With RPBE-D3(0) on r2SCAN+rVV10 geometries, we obtain for a single F atom interacting with a perfect free-standing monolayer of 1H-MoS2 (saddle-point configuration for penetration) (remark: bonds of the sheet break open) a net magnetic moment of 1 μB.
With PBEsol ΔSCF on r2SCAN+rVV10 geometries, we obtain for a surface Hf atom (bonded to 6 O, and to O of the adsorbate; 4.0 Å below the adsorbate-free surface's top heavy atom) beside intact adsorbed acetylacetone (enol) on amorphous HfO2 surface at a coverage of 6.7 F atoms per nm² (surface concentration Γ = 0.84 nm⁻²) (remark: its lab check passed, but had no case like this; one small patch, and a learned potential made the glass; the surface is metastable, as it has a lower form; less sure for a transition metal in a compound) a Hf 4f7/2 chemical shift referenced to the substrate's own Hf 4f7/2 line of 0.03 eV.
Calculations on the reaction Ru(cod)(CO)3* → Ru(cyclo[CCH2CH2CHCHCH2CH2CH])(CO)3* + H* on Ru(0001) (cod: 1,5-cyclooctadiene) with harmonic transition-state theory on r2SCAN+rVV10//rev-vdW-DF2 (remark: the same calculation in rev-vdW-DF2 missed its lab check on barriers; a ligand is bound by another atom than usual; an adsorbate's ring lies on the surface, and has nearly left its metal) yield a log₁₀(k_−1/s⁻¹), reverse step, per site with θ = 1 for each reacting adsorbate, T = 300 °C of 3.9.
With r2SCAN, we obtain for the silver-silicon pair (Ag_Zn–Si_Zn) in wurtzite zinc oxide (net charge +1 e) a net atomic charge from Bader analysis for one Zn atom 3.6 Å from the center of the defect of 1.28 e, a net atomic charge from Bader analysis for one O atom 3.7 Å from the center of the defect of -1.22 e, an average Bader charge of 5 Zn atoms 4.3 Å from the defect center of 1.28 e, a net atomic charge from Bader analysis for one Zn atom 4.4 Å from the center of the defect of 1.28 e and an average Bader charge of 2 Zn atoms 4.9 Å from the defect center of 1.28 e.
With HSE06-D3(BJ)//r2SCAN+rVV10, we obtain for the etch step (*N)SiF3 + HF(g) → *NH + SiF4(g) (HF breaking the last Si-N back bond, with a neighbouring group of the surface as the proton's relay; once the site has reacted with 2 HF) on β-Si3N4(0001) with 6.0 OH and 6.0 NH per nm² (1.50 nm² cell) (remark: not checked against measurements; the surface is metastable, as it has a lower form) an E_ads of the reactant (negative if bound) of -0.58 eV, an energy of reaction for infinitely separated reactants and products of -0.46 eV, an energy of the separated products relative to the separated reactants for the best site found of -0.64 eV and a reaction energy from separated reactants to adsorbed products of -0.86 eV.
With PBEsol on r2SCAN geometries, we obtain for an interstitial W in phosphosilicate glass, one P to every eight Si (charge 0 e, most stable site in each amorphous cell, cell-averaged) (remark: not checked against measurements; the glass is a bond-switching model) a solution energy relative to bulk W of 2.91 eV and a solution energy relative to a free W atom of -6.24 eV.
Calculations on a 1,3-cyclohexadiene molecule adsorbed on the (100) surface of iridium (chd: 1,3-cyclohexadiene) with RPBE//rev-vdW-DF2 (remark: the same calculation in rev-vdW-DF2 missed its lab check on binding energies) yield a harmonic ΔG_ads at 200 °C, 10 Pa of 0.03 eV, a harmonic ΔG_ads at 300 °C, 10 Pa of 0.32 eV and a harmonic ΔG_ads at 400 °C, 10 Pa of 0.60 eV.
Calculations on a lead atom occupying an indium lattice site (Pb_In) in indium gallium zinc oxide [R3m, rhombohedral] (ordered cell, q = +1, no phonon-electron scattering, n_def = 1e20 cm⁻³, isotropic average) with r2SCAN + T-matrix and Boltzmann transport (remark: this method missed its lab check on dopants that give free carriers; the real, disordered material conducts heat much less well) yield a κ_lat at 300 K with the defects modeled as pure mass disorder of 21.2 W/mK.
With LAK on r2SCAN geometries, we obtain for an O atom (bonded to 2 In and 2 Zn; 3.68 Å from the defect) at interstitial H (charge -1; as a hydroxyl; nearest metals Zn at 2.2 Å, In at 2.4 Å, Zn at 2.4 Å, Zn at 2.7 Å and Zn at 3.0 Å) in amorphous InGaZnO_x (In/Ga/Zn molar ratio 1/1/2) (remark: such values missed their lab check; a learned potential made the glass; it may ionize in a larger cell; metals trap two of the electrons, and in HSE06 such forms are almost never as stable as charge +1) a ¹⁷O NMR quadrupolar coupling parameter C_Q of -3.57 MHz.
With r2SCAN on r2SCAN+rVV10 geometries, we obtain for a surface O atom (bonded to Si, and to Sb of the adsorbate; 0.4 Å below the adsorbate-free surface's top heavy atom) beside the adsorbed product of the step O-H* + SbCl3 → O-SbCl2* + HCl on OH-terminated α-cristobalite SiO2(101) bearing 4.9 single Si–OH groups per square nanometer (surface concentration Γ = 0.61 nm⁻²) (remark: the product may have lower forms; less sure, as electrons probably drifted into a level that the hole pulls down) a Bader charge of O with the core hole (hole charge included) of -0.85 e.
Calculations on a single Mo adatom on monolayer 1T-SnS2 with r2SCAN+rVV10 yield a height above the topmost atom of the clean surface at the saddle point of the lowest-barrier hop of 0.01 Å and an absolute Hirshfeld spin moment of the adatom at the saddle point of the easiest hop of 1.77 μB.
With rev-vdW-DF2, we obtain for TiCp(NMe2)3 adsorbed on bare C54-TiSi2(001) (coverage 0.64 per nm², reacted: split into TiC6H18N3 (on Si and Ti) and C5H5 (on Ti), 5 Ti-C bonds opened and 1 Ti-H bond formed) (remark: not checked against measurements; the thin slab distorts; the surface is metastable, as it has a lower form; other products may be lower) a reactive adsorption energy E_ads vs. gas-phase adsorbate (more negative = stronger binding) of -2.53 eV.